Simulation summary

Formula; Symmetry; System; Functional; Remark; E_form [eV]
ZrTi2GeO8; No. 35; neutral Ti-on-Ge antisite, 48 atoms per supercell, pure elements as reference; HSE06; doubtful: it includes the strain energy of another functional's geometry; -4.99